Simulation summary

Within RPBE on r2SCAN geometries, one impact of a neutral 15 eV Ar atom on Si(100)-(2×1) surface with all dimers doubly occupied by Cl (one per dimer atom) (incident along the normal, aimed at a point 0.1 Å from the middle of the widest gap between the top atoms, on a line that passes 1.90 Å from Si 1.2 Å below the top and 0.15 Å from Si 2.5 Å below the top, slab at 0 K) (remark: not checked against measurements; one trajectory, not a mean) is found to have a lasting energy change (of the relaxed slab and whatever left it, at rest, over the untouched slab and the free projectile) of 4.74 eV.